GFN1-xTB (tight binding) predicts that Ga5P4As (#44) has a Debye temperature from elastic constants of 357.6 K.
DFT-PBEsol gives CuPt-ordered InGaSb2 (remark: doubtful) a Debye temperature from elastic constants of 211.9 K.
DFT-PBE gives Ga2AlSb3 (#119) a Debye temperature from elastic constants of 259.1 K.
MACE-MPA-0 (machine-learned potential) gives YAlO3 (Imma) a Debye temperature from elastic constants of 603.5 K.
rev-vdW-DF2 gives Ge2SSe (#123) a Debye temperature from elastic constants of 367.1 K.
DFT (LDA) gives ScInN2 (#166) a Debye temperature from elastic constants of 608.2 K.
DFT-PBE predicts that GeSn3O8 (P-4m2) has a Debye temperature from elastic constants of 418.1 K.
DFT-PBE predicts that NaLiHg (#187) (keeping the NaAuHg lattice) has a Debye temperature from elastic constants of 145.2 K.
DFT-PBEsol gives B2AsSb (#156) a Debye temperature from elastic constants of 551.3 K.
PBE+D3 predicts that Ag2PbAsI (P3m1) has a Debye temperature from elastic constants of 105.7 K.
DFT-PBEsol predicts that Y2ScAlN4 (#10) has a Debye temperature from elastic constants of 680.9 K.
DFT-r2SCAN gives ZrAl (#123) a Debye temperature from elastic constants of 426.6 K.
SevenNet-l3i5 (machine-learned potential) gives TaSbO5 (#1) (ordered P1 structure with 67% unlike-atom pairs) a Debye temperature from elastic constants of 463.4 K.
PET-OMAD-S (machine-learned potential) gives NiAs-type AlP a Debye temperature from elastic constants of 478.8 K. As measured, AlP (F-43m) has a Debye temperature of 687 K (300 K).
PBE+D3 gives bct Sn (#139) a Debye temperature from elastic constants of 119.6 K. As measured, Sn (white, I41/amd) has a Debye temperature of 195 K (calorimetric, low-temperature limit).
MACE-MPA-0 (machine-learned potential) predicts that Ga6AsSb5 (#8) has a Debye temperature from elastic constants of 239.0 K.